Calculated properties

monoclinic MgV2O6 (magnesium metavanadate) in C2/m, monoclinic, tin incorporated on the vanadium sublattice, 1 in 12 / HSE06 / net spin magnetization integrated over the cell: 1 μB / highest spin magnetic moment among all atomic sites: 0.803 μB
monoclinic CuZnF5 in C2/c, monoclinic, neutral vacancy on the zinc sublattice, 28-atom cell, from the pure elements / HSE06 (remark: not the ground state; doubtful: it includes the strain energy of another functional's geometry) / formation energy E_f: 10.5 eV
tetragonal BaNiGe in P4/nmm, tetragonal / PBEsol / K0: 23 GPa
(100)-oriented tetragonal Li2AcBS4 surface in I-42m, tetragonal, 9.5 Å film / r2SCAN+D3(BJ)-ATM / surface formation energy: 0.9 J/m2
triclinic Cd4Zn2S3Te3 in P1, triclinic / HSE06 / calculated max. energy gap near EF: 0.984 eV / calculated energy gap between occupied and unoccupied states: 0.984 eV
monoclinic ordered GeSe0.25Te0.75 in Pm, monoclinic / PBEsol / cell parameter a: 4.188 angstrom / b-axis lattice constant: 4.109 angstrom / cell length c: 11.72 angstrom / density: 6.197 g/cm3 / average nearest-neighbor distance ⟨dNN⟩: 2.739 angstrom / avg. distance from Te to its 6 NNs: 2.949 angstrom
(100)-oriented orthorhombic Zr2Co2Sn surface in Cmmm, orthorhombic, 3.9 Å film / rev-vdW-DF2 / DOS within ~0.2 eV of EF: 1.045 states/eV per atom
tetragonal La4BiTe7 in P-4m2, tetragonal, neutral antisite bismuth on the tellurium sublattice (site 4 of 5), 24-atom cell, from the pure elements / r2SCAN+SOC (remark: doubtful: it includes the strain energy of another functional's geometry) / formation energy E_f: 1.9 eV
rhombohedral Ag3Al in R-3m, rhombohedral / r2SCAN+rVV10 (remark: doubtful: it includes the strain energy of another functional's geometry) / formation energy: 0.0 eV/atom
(100)-oriented orthorhombic BaMg5Pt2 surface in Immm, orthorhombic, 10.8 Å film / r2SCAN / work function: 3.3 eV
(0001)-oriented trigonal Ca2Pd6Sn surface in P-3m1, trigonal, 17.9 Å film / WC / DOS within ~0.2 eV of EF: 0.361 states/eV per atom
(100)-oriented tetragonal ScCuOS surface in P4/nmm, tetragonal, 3.6 Å film / r2SCAN / ionization potential (IP): 4.6 eV
tetragonal Rb2TeCl6 (rubidium hexachlorotellurate(IV)) in I4/m, tetragonal, (101) surface, 5.9 Å film / HSE06 / surface formation energy: 0.0 J/m2
Na2CdSiSeS3 in Cm / PET-OMAD-S (machine-learned potential) / K0: 33 GPa
orthorhombic Ca2PtO4 in Pbam, orthorhombic / SCAN+rVV10 / calculated lowest direct band-gap energy E_dir: 1.908 eV
trigonal GaAl2PSb2 in P3m1, trigonal, sulfur incorporated on the phosphorus sublattice (next to 3 Al and 1 Ga), 1 in 6 / PBEsol (remark: doubtful) / net spin magnetization integrated over the cell: 0.375 μB / highest spin magnetic moment among all atomic sites: 0.032 μB